At the DFT (LDA) level, cubic SrPdF6 (strontium palladium fluoride) [Fm-3m, no. 225] shows an isotropic Poisson ratio (VRH) of 0.351.